We ran HSE06@PBE on the (110) surface plane of rock-salt lithium fluoride (15.6 Å film) and found that its VBM depth below vacuum is 8.99 eV. As measured, LiF (Fm-3m) has an ionisation energy of 12 eV (approximate value, top of F 2p valence band).